{"compound": "CuCd5Pd2", "space_group": "#65", "method": "AM05", "remark": "doubtful: it includes the strain energy of another functional's geometry", "formation energy [eV/atom]": -0.18}
{"compound": "AgLaSrS3", "space_group": "#12", "method": "PBEsol", "remark": "doubtful", "static dielectric constant": 16.3}